Calculated properties

When Ta(CH3OH)(NH2) adsorbed on N-terminated ε-TaN(10-11) is calculated with rev-vdW-DF2, the d_min(Ta–N), adsorbate Ta to surface N is 2.02 Å, the shortest Ta_ads–Ta_surf distance is 2.82 Å, the d_min(N–Ta), adsorbate N to surface Ta is 2.39 Å, the Ta-O bond length of the adsorbed species is 2.22 Å, the C-O bond length of the adsorbed species is 1.46 Å and the Ta-N bond length of the adsorbed species is 2.10 Å.